Relaxed structures from a DFT study of B on Ga's site at the perfect screw dislocation in GaAs (F-43m)

They can include metastable forms and reference structures, such as a clean host or a free molecule. Learned potentials proposed many of the starting structures, and made any amorphous part.

The defect in the dipole's cell (As288BGa287, charge -2), relaxed in r2SCAN:
576
Lattice="21.2493 -19.6576 2.0034 20.655 19.6576 -2.0062 0 0 16.0337" pbc="T T T"
Ga 30.11 10.218 -0.967
As 13.841 9.357 -0.758
Ga 13.839 6.904 -0.684
As 27.787 9.43 -0.749
As 25.475 6.175 -0.563
Ga 16.157 10.186 -0.602
Ga 23.13 10.258 -0.57
As 16.155 12.638 -0.569
Ga 25.434 13.555 -0.595
As 18.514 6.124 -0.508
Ga 20.827 6.963 -0.49
As 20.814 9.419 -0.533
As 23.118 12.717 -0.51
Ga 18.462 13.479 -0.476
Ga 18.546 3.671 -0.362
As 18.438 15.932 -0.33
Ga 20.735 16.786 -0.296
Ga 33.732 0.275 0.038
Ga 40.701 0.398 0.025
As 20.649 19.235 -0.03
As 27.913 -0.36 0.082
Ga 5.783 0.485 0.112
As 25.698 -3.656 0.378
Ga 14.124 -2.955 0.382
Ga 28.005 -2.795 0.45
As 5.684 2.926 0.384
Ga 35.957 3.609 0.451
As 33.671 2.734 0.628
Ga 8 3.703 0.617
As 11.854 -3.884 0.694
As 8.008 6.17 0.727
As 30.414 -6.92 0.816
Ga 11.811 -6.302 0.775
Ga 31.282 6.917 0.903
As 10.336 9.413 0.97
As 31.288 9.386 0.986
As 9.461 -6.978 1.121
Ga 10.329 6.953 1.054
Ga 32.727 -6.119 1.195
As 32.707 -3.655 1.25
Ga 30.11 0.134 1.155
Ga 29.005 3.674 1.222
As 28.962 6.144 1.226
Ga 12.67 10.183 1.206
As 12.728 2.787 1.327
Ga 26.623 10.27 1.285
As 15.02 6.093 1.366
Ga 24.31 6.992 1.445
As 17.328 9.379 1.419
As 24.3 9.451 1.418
As 26.619 12.735 1.36
Ga 14.989 13.448 1.429
Ga 7.042 -2.768 1.527
Ga 15.033 3.636 1.516
As 21.995 6.154 1.523
Ga 17.336 6.924 1.472
Ga 19.641 10.217 1.472
As 19.63 12.671 1.521
Ga 21.938 13.514 1.519
As 4.741 -3.641 1.583
Ga 35.024 -2.921 1.598
As 26.662 2.905 1.578
As 10.713 -0.566 1.66
As 19.713 2.85 1.68
Ga 22.019 3.697 1.664
As 21.902 15.968 1.677
Ga 12.947 0.372 1.917
Ga 26.642 0.452 1.945
As 17.51 -0.452 2.021
As 34.947 -0.481 2.004
As 24.372 -0.392 2.021
Ga 2.272 0.438 2.005
Ga 19.808 0.402 1.966
Ga 37.239 0.371 2.048
As 6.956 -0.331 2.095
As 19.994 -16.807 2.297
Ga 22.296 -15.954 2.309
As 22.208 -3.686 2.288
Ga 17.574 -2.905 2.272
Ga 24.516 -2.831 2.325
As 22.279 -13.498 2.445
As 19.926 -6.985 2.441
Ga 22.238 -6.138 2.442
As 15.271 -3.755 2.403
As 37.168 2.817 2.4
Ga 4.527 3.734 2.406
Ga 17.615 -12.745 2.499
Ga 24.589 -12.657 2.515
As 17.618 -10.285 2.546
As 24.592 -10.198 2.542
Ga 19.931 -9.442 2.492
Ga 15.277 -6.211 2.539
As 15.305 -13.584 2.601
As 26.913 -6.895 2.593
As 29.252 -3.62 2.576
Ga 10.613 -2.914 2.613
Ga 26.906 -9.348 2.671
As 9.174 3.016 2.719
Ga 32.432 3.529 2.732
Ga 12.959 -9.493 2.763
As 12.967 -7.038 2.776
Ga 29.246 -6.085 2.763
As 32.434 6.027 2.842
Ga 30.113 10.235 3.036
Ga 9.074 0.611 3.066
As 11.523 6.113 3.129
As 33.927 -7.029 3.19
Ga 8.291 -6.104 3.188
As 30.086 2.701 3.246
Ga 11.524 3.647 3.225
Ga 27.794 6.984 3.244
Ga 31.541 -2.859 3.271
B 29.937 0.582 3.275
Ga 13.846 6.915 3.33
As 13.84 9.37 3.255
As 27.787 9.447 3.257
As 8.316 -3.631 3.362
As 25.47 6.184 3.445
Ga 16.159 10.188 3.409
Ga 23.126 10.251 3.438
As 16.154 12.64 3.445
Ga 25.43 13.545 3.405
As 18.507 6.113 3.502
Ga 20.821 6.955 3.518
As 20.811 9.412 3.476
As 23.116 12.708 3.498
Ga 18.463 13.48 3.535
As 36.232 -3.761 3.569
Ga 3.545 -2.833 3.647
As 16.219 2.813 3.584
Ga 18.533 3.657 3.649
Ga 25.493 3.727 3.564
Ga 38.525 -2.909 3.699
As 23.184 2.888 3.689
As 18.436 15.933 3.685
Ga 20.732 16.789 3.718
As 28.055 -0.229 3.905
As 38.473 -0.459 3.977
As 3.384 -0.393 3.991
As 20.955 -0.425 4
Ga 16.271 0.374 3.966
Ga 23.231 0.439 3.98
Ga 40.753 0.4 4.019
As 20.646 19.237 4.005
As 13.941 -0.481 4.068
Ga 5.651 0.442 4.075
Ga 33.808 0.387 4.063
As 31.484 -0.469 4.205
As 23.474 -16.77 4.289
Ga 18.818 -15.998 4.338
As 18.735 -3.731 4.291
Ga 21.037 -2.875 4.259
Ga 18.756 -6.187 4.438
As 25.736 -3.593 4.384
Ga 14.08 -2.927 4.388
Ga 28.062 -2.71 4.445
As 5.706 2.911 4.394
As 18.8 -13.539 4.479
As 25.759 -13.469 4.525
Ga 21.11 -12.692 4.459
As 21.109 -10.232 4.497
Ga 23.425 -9.384 4.53
As 16.446 -7.034 4.529
As 23.428 -6.922 4.469
Ga 35.974 3.624 4.465
Ga 14.108 -12.808 4.649
Ga 16.44 -9.494 4.566
Ga 25.749 -6.063 4.554
Ga 28.073 -12.644 4.694
As 14.127 -10.342 4.716
As 28.078 -10.192 4.697
As 11.746 -3.664 4.679
As 33.664 2.796 4.665
Ga 7.994 3.838 4.677
As 30.413 -6.954 4.832
Ga 11.759 -6.152 4.774
As 7.986 6.26 4.752
Ga 30.406 -9.408 4.923
Ga 31.277 6.914 4.9
As 10.339 9.419 4.981
As 31.285 9.383 4.983
As 9.452 -6.954 5.135
Ga 10.333 6.964 5.061
Ga 32.759 -6.246 5.163
As 32.787 -3.819 5.206
As 28.962 6.125 5.201
Ga 12.669 10.193 5.226
Ga 28.962 3.651 5.286
Ga 26.612 10.277 5.288
As 12.722 2.739 5.368
As 15.014 6.077 5.38
As 17.327 9.374 5.43
As 24.296 9.448 5.428
As 26.604 12.733 5.371
Ga 14.982 13.453 5.44
Ga 7.061 -2.809 5.502
Ga 15.032 3.613 5.539
As 21.99 6.156 5.533
Ga 17.333 6.916 5.484
Ga 24.304 6.99 5.456
Ga 19.642 10.215 5.482
As 19.633 12.672 5.531
Ga 21.944 13.517 5.528
As 4.748 -3.657 5.584
Ga 35.069 -2.947 5.575
As 26.634 2.924 5.59
Ga 9.04 0.559 5.674
As 19.713 2.851 5.688
Ga 22.019 3.702 5.671
As 21.913 15.973 5.685
As 35.068 -0.505 5.934
Ga 26.761 0.484 5.875
As 17.5 -0.46 5.974
As 6.831 -0.387 6.027
As 24.446 -0.373 5.98
Ga 19.783 0.401 5.952
Ga 37.328 0.363 6.016
Ga 12.857 0.333 6.133
Ga 2.279 0.438 6.056
As 20.005 -16.808 6.304
Ga 22.303 -15.959 6.315
As 22.214 -3.679 6.296
Ga 17.563 -2.909 6.269
Ga 24.52 -2.815 6.329
Ga 22.241 -6.134 6.45
As 15.263 -3.763 6.384
As 37.18 2.802 6.4
Ga 4.525 3.733 6.39
As 22.284 -13.502 6.452
Ga 17.618 -12.738 6.506
Ga 24.594 -12.657 6.524
As 24.59 -10.202 6.549
Ga 19.932 -9.437 6.502
As 19.928 -6.981 6.452
Ga 15.274 -6.219 6.534
As 15.306 -13.574 6.62
As 17.619 -10.28 6.558
As 26.904 -6.917 6.597
As 29.23 -3.639 6.573
Ga 12.954 -9.494 6.734
Ga 26.908 -9.374 6.672
As 12.958 -7.035 6.721
As 9.169 2.875 6.652
Ga 29.227 -6.096 6.764
Ga 10.612 -3.013 6.826
Ga 32.419 3.637 6.797
As 31.594 -0.541 6.86
As 32.454 6.106 6.857
Ga 30.11 10.222 7.042
Ga 31.568 -2.97 7.107
As 10.7 -0.586 7.083
As 11.507 6.112 7.134
As 33.917 -7.019 7.223
Ga 8.271 -6.111 7.207
Ga 11.48 3.649 7.202
Ga 27.786 6.991 7.227
As 27.782 9.447 7.248
As 30.097 2.9 7.294
Ga 13.838 6.908 7.336
As 13.836 9.364 7.264
As 8.274 -3.652 7.402
Ga 16.154 10.188 7.417
Ga 23.131 10.258 7.449
Ga 25.435 13.554 7.421
As 18.516 6.124 7.515
As 25.469 6.181 7.452
Ga 20.83 6.962 7.533
As 20.816 9.419 7.489
As 16.148 12.641 7.453
As 23.118 12.716 7.51
Ga 18.458 13.48 7.542
As 36.219 -3.756 7.589
As 16.247 2.818 7.604
Ga 25.489 3.726 7.606
Ga 38.513 -2.91 7.711
Ga 3.56 -2.827 7.652
As 23.181 2.888 7.697
Ga 18.55 3.671 7.662
As 18.431 15.932 7.693
Ga 20.728 16.784 7.723
Ga 33.754 0.311 7.886
Ga 23.247 0.437 7.947
As 38.429 -0.465 8.012
As 3.483 -0.382 8.012
As 20.946 -0.417 7.993
As 27.756 -0.394 7.964
Ga 16.438 0.382 7.978
Ga 40.709 0.396 8.04
As 20.637 19.233 7.994
As 14.193 -0.502 8.06
Ga 5.785 0.485 8.133
Ga 29.95 0.598 8.244
As 23.47 -16.767 8.304
Ga 18.822 -15.999 8.344
As 18.728 -3.718 8.297
Ga 21.034 -2.866 8.264
Ga 18.753 -6.175 8.446
As 25.694 -3.653 8.388
Ga 14.125 -2.954 8.4
As 5.685 2.926 8.403
As 18.799 -13.543 8.484
As 25.761 -13.469 8.538
Ga 21.108 -12.7 8.464
As 21.103 -10.244 8.504
Ga 23.416 -9.4 8.539
As 16.441 -7.015 8.538
As 23.408 -6.947 8.478
Ga 28.012 -2.815 8.481
Ga 35.956 3.594 8.46
Ga 16.443 -9.474 8.577
Ga 25.723 -6.104 8.563
As 33.651 2.729 8.637
Ga 8.001 3.705 8.635
Ga 14.123 -12.753 8.663
Ga 28.068 -12.624 8.737
As 14.123 -10.286 8.724
As 28.074 -10.177 8.723
As 11.856 -3.882 8.71
As 8.007 6.171 8.746
As 30.402 -6.944 8.837
Ga 11.812 -6.3 8.79
Ga 30.407 -9.4 8.934
Ga 31.291 6.95 8.931
As 10.333 9.418 8.992
As 31.293 9.412 9.001
As 9.462 -6.975 9.134
Ga 10.328 6.957 9.074
Ga 32.722 -6.161 9.171
As 32.725 -3.709 9.196
As 28.943 6.256 9.224
Ga 12.66 10.21 9.223
As 12.728 2.79 9.347
Ga 28.962 3.832 9.305
Ga 26.626 10.27 9.3
As 15.018 6.1 9.387
As 17.325 9.384 9.44
As 24.303 9.451 9.437
As 26.622 12.735 9.375
Ga 14.969 13.47 9.441
Ga 7.042 -2.768 9.545
Ga 15.033 3.641 9.536
As 22.001 6.152 9.545
Ga 17.336 6.928 9.492
Ga 24.316 6.993 9.469
Ga 19.639 10.22 9.491
As 19.624 12.675 9.541
Ga 21.934 13.515 9.538
As 4.742 -3.642 9.602
Ga 35.029 -2.916 9.58
As 26.67 2.906 9.594
As 10.714 -0.565 9.679
As 19.723 2.851 9.704
Ga 22.03 3.694 9.692
As 21.896 15.968 9.697
As 34.87 -0.487 9.941
Ga 12.949 0.373 9.937
Ga 26.623 0.438 9.944
As 17.523 -0.449 10.047
As 24.351 -0.394 10.008
Ga 2.263 0.436 10.027
Ga 19.826 0.404 10
Ga 37.185 0.357 10.021
As 6.957 -0.331 10.115
As 19.995 -16.811 10.317
Ga 22.297 -15.956 10.328
As 22.205 -3.688 10.301
Ga 17.579 -2.901 10.292
Ga 24.513 -2.835 10.34
As 15.276 -3.749 10.421
As 37.146 2.801 10.416
Ga 4.525 3.734 10.425
As 22.276 -13.501 10.463
Ga 17.614 -12.751 10.513
Ga 24.587 -12.66 10.532
Ga 19.928 -9.445 10.508
As 19.923 -6.988 10.457
Ga 22.234 -6.14 10.458
As 15.301 -13.591 10.616
As 17.616 -10.289 10.562
As 24.588 -10.203 10.559
As 26.905 -6.905 10.609
Ga 15.282 -6.204 10.557
As 29.263 -3.627 10.577
Ga 10.615 -2.913 10.631
Ga 26.9 -9.354 10.687
Ga 30.14 0.591 10.741
As 9.174 3.018 10.737
Ga 12.967 -9.478 10.781
As 12.972 -7.026 10.792
Ga 29.232 -6.077 10.777
Ga 32.466 3.627 10.784
As 32.477 6.099 10.862
Ga 9.076 0.612 11.085
As 11.522 6.119 11.147
Ga 30.119 10.244 11.06
As 33.901 -6.997 11.215
Ga 8.294 -6.104 11.204
Ga 31.591 -2.823 11.164
As 30.13 2.988 11.242
Ga 11.523 3.651 11.243
Ga 13.841 6.933 11.347
Ga 27.792 7.011 11.288
As 13.829 9.393 11.275
As 27.789 9.467 11.282
As 8.318 -3.631 11.379
Ga 16.151 10.203 11.424
Ga 25.433 13.539 11.424
As 18.509 6.114 11.519
As 25.479 6.183 11.467
Ga 20.825 6.956 11.537
As 20.813 9.413 11.493
Ga 23.128 10.252 11.457
As 16.138 12.657 11.46
As 23.116 12.708 11.514
As 36.198 -3.741 11.589
As 16.222 2.815 11.601
Ga 25.52 3.722 11.596
Ga 18.449 13.491 11.551
Ga 38.496 -2.901 11.713
Ga 3.541 -2.836 11.667
As 23.208 2.886 11.715
Ga 18.537 3.658 11.668
As 18.416 15.944 11.702
Ga 20.716 16.791 11.735
As 27.984 -0.298 11.879
As 38.41 -0.454 11.985
As 3.38 -0.395 12.01
As 21 -0.417 12.033
Ga 16.278 0.375 11.986
Ga 23.296 0.437 12.021
Ga 40.706 0.396 12.031
As 20.622 19.24 12.015
As 13.946 -0.478 12.087
Ga 33.728 0.28 12.08
Ga 5.647 0.441 12.094
As 31.524 -0.664 12.189
As 23.472 -16.771 12.309
As 18.747 -3.723 12.309
Ga 21.051 -2.868 12.28
Ga 18.798 -16.008 12.353
As 25.724 -3.623 12.394
Ga 14.084 -2.924 12.407
Ga 28.043 -2.732 12.442
As 5.705 2.911 12.412
As 18.791 -13.548 12.496
As 25.758 -13.469 12.543
Ga 21.101 -12.7 12.476
As 21.102 -10.241 12.514
Ga 23.417 -9.393 12.547
As 16.456 -7.02 12.546
As 23.416 -6.935 12.485
Ga 18.765 -6.177 12.456
Ga 35.93 3.597 12.488
Ga 16.455 -9.477 12.584
Ga 25.733 -6.079 12.569
Ga 14.139 -12.768 12.669
Ga 28.072 -12.64 12.711
As 14.147 -10.312 12.734
As 28.077 -10.188 12.714
As 11.749 -3.66 12.697
As 33.639 2.733 12.681
Ga 7.994 3.841 12.694
As 30.412 -6.933 12.85
Ga 11.763 -6.147 12.793
As 7.986 6.264 12.769
Ga 30.402 -9.385 12.941
Ga 31.296 6.931 12.938
As 10.338 9.431 12.998
As 31.295 9.397 13.006
Ga 10.332 6.974 13.078
As 9.456 -6.947 13.154
Ga 32.75 -6.185 13.211
As 32.742 -3.767 13.238
As 28.975 6.161 13.238
Ga 12.662 10.217 13.254
Ga 26.616 10.271 13.322
As 12.721 2.739 13.383
Ga 29.031 3.694 13.397
As 15.013 6.08 13.39
As 17.324 9.379 13.44
As 24.298 9.446 13.446
As 26.606 12.729 13.394
Ga 7.061 -2.811 13.519
As 21.995 6.154 13.55
Ga 17.331 6.921 13.496
Ga 24.311 6.988 13.477
Ga 19.64 10.219 13.495
As 19.63 12.676 13.542
Ga 14.974 13.468 13.465
Ga 21.942 13.52 13.542
As 4.748 -3.662 13.601
Ga 35.023 -2.924 13.608
As 26.689 2.937 13.617
Ga 15.03 3.615 13.551
Ga 9.038 0.559 13.691
As 19.719 2.85 13.704
Ga 22.026 3.698 13.688
As 21.91 15.976 13.696
Ga 26.897 0.5 13.917
As 17.515 -0.458 13.991
As 35.008 -0.493 14.011
As 6.83 -0.389 14.043
As 24.544 -0.363 14.04
Ga 19.804 0.401 13.973
Ga 12.854 0.332 14.148
Ga 2.263 0.438 14.068
Ga 37.267 0.351 14.051
As 19.989 -16.811 14.32
Ga 22.291 -15.962 14.33
As 22.229 -3.672 14.315
Ga 17.57 -2.906 14.286
Ga 24.542 -2.813 14.346
As 15.269 -3.758 14.402
As 37.164 2.799 14.421
Ga 4.522 3.734 14.405
As 22.28 -13.504 14.469
Ga 17.611 -12.747 14.526
Ga 24.591 -12.656 14.541
Ga 19.932 -9.438 14.52
As 19.932 -6.979 14.47
Ga 22.246 -6.13 14.467
As 15.302 -13.589 14.637
As 17.619 -10.283 14.576
As 24.591 -10.2 14.566
As 26.913 -6.906 14.611
Ga 15.28 -6.213 14.552
As 29.255 -3.587 14.587
Ga 26.91 -9.363 14.689
As 12.963 -7.026 14.739
As 9.168 2.875 14.668
Ga 12.963 -9.484 14.755
Ga 29.232 -6.044 14.775
Ga 10.611 -3.014 14.844
Ga 32.37 3.59 14.819
As 32.463 6.075 14.877
As 10.697 -0.587 15.099
As 11.507 6.112 15.148
Ga 8.272 -6.112 15.228
Ga 31.588 -2.794 15.174
Ga 11.479 3.649 15.217
As 33.906 -6.991 15.264
As 31.543 -0.369 15.342
As 30.131 2.675 15.297
Ga 27.804 6.967 15.279
As 8.274 -3.653 15.419
As 36.199 -3.742 15.616
As 16.244 2.817 15.614
Ga 25.496 3.717 15.613
Ga 38.495 -2.902 15.737
Ga 3.558 -2.827 15.665
As 23.186 2.884 15.714
As 38.419 -0.456 16.036
As 3.48 -0.382 16.021
As 20.971 -0.415 16.015
Ga 16.433 0.381 15.986
Ga 23.284 0.434 15.973
As 14.19 -0.503 16.073
As 23.466 -16.767 16.318
As 18.734 -3.716 16.314
Ga 21.042 -2.864 16.28
Ga 18.804 -16.003 16.361
As 18.796 -13.545 16.504
Ga 21.104 -12.701 16.481
As 21.104 -10.244 16.522
As 23.411 -6.946 16.496
Ga 18.756 -6.173 16.463
As 25.761 -13.466 16.554
Ga 16.443 -9.475 16.593
Ga 23.416 -9.399 16.555
As 16.443 -7.014 16.556
Ga 25.727 -6.104 16.574
Ga 14.118 -12.761 16.678
As 14.125 -10.291 16.742
As 28.078 -10.168 16.739
Ga 28.069 -12.618 16.754
Ga 30.41 -9.381 16.95
